Task: estimate the PBE result for a nanosheet of SnTaS2Te2.
Answer: density of states within about 0.2 eV of the Fermi level 0.349 states/eV per atom